Pt<sub>2</sub>Si<sub>3</sub> (space group P6<sub>3</sub>/mmc) by DFT (LDA) -> near-Fermi-level density of states (DOS, window half-width ≈ 0.2 eV) 0.290 states/eV per atom
PdCuAuIn (space group Pmmm) by rev-vdW-DF2 -> near-Fermi-level density of states (DOS, window half-width ≈ 0.2 eV) 0.379 states/eV per atom, average Fermi velocity 7.454 10⁵ m/s
BiInCoNi<sub>3</sub> (space group P-6m2) by DFT (r2SCAN) -> near-Fermi-level density of states (DOS, window half-width ≈ 0.2 eV) 0.786 states/eV per atom
InAl<sub>2</sub>GaCo<sub>3</sub> (space group C2/m), -4.5% equibiaxial strain in (001) by SCAN+rVV10 -> near-Fermi-level density of states (DOS, window half-width ≈ 0.2 eV) 0.368 states/eV per atom, electron spin polarization in an energy window around E<sub>F</sub> 24.07 %, maximum local spin moment 0.573 μ_B
CuSi<sub>2</sub> (space group Fm-3m) by DFT (PBEsol) -> near-Fermi-level density of states (DOS, window half-width ≈ 0.2 eV) 0.370 states/eV per atom, average Fermi velocity 10.67 10⁵ m/s, elastic modulus C<sub>11</sub> 134.1 GPa, elastic modulus C<sub>12</sub> 106.8 GPa, elastic modulus C<sub>44</sub> -14.67 GPa
Co5Ni (space group Cmmm), -0.8% uniaxial strain along [100] by DFT (PBEsol) -> near-Fermi-level density of states (DOS, window half-width ≈ 0.2 eV) 1.108 states/eV per atom, electron spin polarization in an energy window around E<sub>F</sub> -72.78 %, maximum local spin moment 1.677 μ_B, elastic strain energy 0.366 meV atom⁻¹, σ (uniaxial, tension positive) -1.450 GPa
PdFe<sub>2</sub> (space group P-3m1), cell parameters taken from Fe<sub>2</sub>Ni by DFT (r2SCAN) -> near-Fermi-level density of states (DOS, window half-width ≈ 0.2 eV) 0.827 states/eV per atom, electron spin polarization in an energy window around E<sub>F</sub> -72.22 %, maximum local spin moment 3.077 μ_B
Ir<sub>2</sub>Ti<sub>3</sub>Hf<sub>3</sub> (space group R32) by DFT (r2SCAN) -> near-Fermi-level density of states (DOS, window half-width ≈ 0.2 eV) 1.127 states/eV per atom
Mo<sub>3</sub>Ru<sub>5</sub> (space group P4/mmm) by LAK (remark: doubtful) -> near-Fermi-level density of states (DOS, window half-width ≈ 0.2 eV) 0.732 states/eV per atom
ScPdNS (space group P4/mmm) by DFT (r2SCAN) -> near-Fermi-level density of states (DOS, window half-width ≈ 0.2 eV) 0.249 states/eV per atom, average Fermi velocity 8.750 10⁵ m/s
Fe2InSi (space group P4/mmm) by DFT (r2SCAN) (remark: doubtful: it relaxed to a cell whose proportions differ from the given one's by over 8%) -> near-Fermi-level density of states (DOS, window half-width ≈ 0.2 eV) 0.518 states/eV per atom, average Fermi velocity 4.389 10⁵ m/s, electron spin polarization in an energy window around E<sub>F</sub> -52.32 %, Hill-averaged shear modulus G<sub>H</sub> 53.67 GPa, aggregate Young's modulus Y (VRH) 141.6 GPa, elastic modulus C<sub>11</sub> 185.9 GPa
Al<sub>2</sub>Sc<sub>6</sub>O (space group Fm-3m) by hybrid DFT (HSE06) -> near-Fermi-level density of states (DOS, window half-width ≈ 0.2 eV) 0.714 states/eV per atom